{"formula": "Cr3Ni", "sg": "Pm-3n", "case": "-0.5% biaxial strain in the (001) plane", "xc": "r²SCAN", "density of states within about 0.2 eV of the Fermi energy [states/eV per atom]": 1.382, "strain energy per atom [meV atom⁻¹]": 0.936, "mean in-plane stress (negative in compression) [GPa]": -2.809}
{"formula": "PtCu3", "sg": "Pmm2, No. 25", "case": "-3% uniaxial strain along [010]", "xc": "LDA+SOC", "density of states within about 0.2 eV of the Fermi energy [states/eV per atom]": 0.344, "average vF [10⁵ m/s]": 5.679}
{"formula": "Ta3NbW2Ag2", "sg": "Pmm2, No. 25", "case": "at 6 GPa", "xc": "r2SCAN+SOC", "density of states within about 0.2 eV of the Fermi energy [states/eV per atom]": 0.773}
{"formula": "Lu3NiGa2Zn3", "sg": "P-62m", "xc": "r²SCAN", "density of states within about 0.2 eV of the Fermi energy [states/eV per atom]": 0.586}
{"formula": "Zr2IrPd3Si4", "sg": "P-4m2, No. 115", "case": "on the lattice of Zr2IrNi3Si4", "xc": "r2SCAN+rVV10", "density of states within about 0.2 eV of the Fermi energy [states/eV per atom]": 0.312}
{"formula": "Tl2AsBi", "sg": "I-42d, No. 122", "xc": "GGA-PBEsol", "density of states within about 0.2 eV of the Fermi energy [states/eV per atom]": 0.161}
{"formula": "MgTaRh2", "sg": "Fm-3m, No. 225", "xc": "HSE", "density of states within about 0.2 eV of the Fermi energy [states/eV per atom]": 0.521, "average vF [10⁵ m/s]": 4.495}
{"formula": "TiTe3", "sg": "P4/mmm, No. 123", "case": "+2% biaxial strain in the (110) plane, other dimensions held", "xc": "r²SCAN", "density of states within about 0.2 eV of the Fermi energy [states/eV per atom]": 0.510, "average vF [10⁵ m/s]": 7.563, "spin polarisation in the vicinity of the Fermi level [%]": 47.85, "maximum atom-resolved spin moment [μ_B]": 1.648, "strain energy per atom [meV atom⁻¹]": 9.673, "mean in-plane stress (negative in compression) [GPa]": 2.553}
{"formula": "CaScIrPt", "sg": "Amm2, No. 38", "case": "on the lattice of CaLaIrPt", "xc": "GGA-PBEsol", "density of states within about 0.2 eV of the Fermi energy [states/eV per atom]": 0.592, "average vF [10⁵ m/s]": 1.981}
{"formula": "RbAg3I6", "sg": "Cmmm", "xc": "OFR2", "density of states within about 0.2 eV of the Fermi energy [states/eV per atom]": 0.405}
{"formula": "Ta2Co", "sg": "I4/mcm, No. 140", "case": "+2% biaxial strain in the (110) plane, other dimensions held", "xc": "GGA-PBEsol", "remark": "doubtful: the average over energy may be far from the value at the Fermi level itself, and can even change the other way", "density of states within about 0.2 eV of the Fermi energy [states/eV per atom]": 0.890}
{"formula": "NbTi2O6", "sg": "P312, No. 149", "xc": "GGA-PBEsol", "density of states within about 0.2 eV of the Fermi energy [states/eV per atom]": 0.633}